Simulation summary

crystal  symmetry  system  theory  remark  surface energy γ [J/m²]
orthorhombic AuCu₂Zn  Pmm2  (110) slab, t_film = 4.3 Å  HSE06  doubtful: it includes the strain energy of another functional's geometry  0.93